Computed values

HSE06 gives Ti on Ge's site in α-GeTe in R3m (with the pure elements as reservoirs) (remark: a hybrid suits this metal reservoir poorly; not checked against measurements) a midgap formation energy of -1.33 eV, a most stable charge state with the Fermi level at midgap of 0.00 e, an E$_f$(q = +1, E$_F$ = E$_{VBM}$) of -1.53 eV and an E$_f$(q = 0, E$_F$ = E$_{VBM}$) of -1.33 eV.
HSE06 gives interstitial Ta in galena (PbS) in Fm-3m (with the pure elements as reservoirs) (remark: a lower state may be missing; an unsure finite-size correction; a hybrid suits this metal reservoir poorly; not checked against measurements) a midgap formation energy of 0.98 eV, a most stable charge state with the Fermi level at midgap of 5 e and an E$_f$(q = +5, E$_F$ = E$_{VBM}$) of -1.03 eV.
r2SCAN with HSE06 band edges predicts that substitutional Pt on the Al site ($\mathrm{Pt_{Al}}$) in monoclinic ordered Ga$_{0.125}$Al$_{0.875}$N in Cm, #8 (ordered-alloy cell, site 2a, N coordination number 4, mean distance to these N atoms 1.90 Å, with elemental reference states as the atomic chemical potentials) (remark: not checked against measurements) has a midgap formation energy of 7.78 eV and a most stable charge state with the Fermi level at midgap of 0.00 e.
rev-vdW-DF2 with HSE06 band edges predicts that substitutional Mg on the In site ($\mathrm{Mg_{In}}$) in zinc-blende indium antimonide in F$\bar{4}$3m, #216 (chemical potentials referenced to the elemental phases) (remark: an unsure finite-size correction; not checked against measurements) has a midgap formation energy of -0.09 eV and a most stable charge state with the Fermi level at midgap of -1 e.